According to r2SCAN meta-GGA, TiPtSi (space group P6$_{3}$mc) has a density of 9.773 g/cm³, an average nearest-neighbour interatomic distance of 2.514 angstrom, a cell parameter a of 4.119 angstrom, a unit-cell parameter c of 6.270 angstrom and a Pt-site bond length averaged over the 7 nearest neighbours of 2.536 angstrom.
At the HSE06 hybrid DFT level, Na$_{4}$TlI$_{5}$ (space group Immm) shows a density of 4.222 g/cm³, an average nearest-neighbour interatomic distance of 3.247 angstrom, a cell parameter a of 4.640 angstrom, a length of lattice vector b of 6.716 angstrom, a unit-cell parameter c of 23.50 angstrom and a Tl-site bond length averaged over the 6 nearest neighbours of 3.445 angstrom.
According to r2SCAN meta-GGA, TaAsO (space group P2$_{1}$/c) has a density of 9.740 g/cm³, an average nearest-neighbour interatomic distance of 2.196 angstrom, a cell parameter a of 6.015 angstrom, a length of lattice vector b of 5.707 angstrom, a unit-cell parameter c of 5.473 angstrom and a β (conventional cell) of 99.32 °.
According to r2SCAN meta-GGA, CdHgSe$_{2}$ (space group R3m) has a density of 6.696 g/cm³, an average nearest-neighbour interatomic distance of 2.664 angstrom, a cell parameter a of 4.358 angstrom, a unit-cell parameter c of 42.62 angstrom and a Se-site bond length averaged over the 4 nearest neighbours of 2.667 angstrom.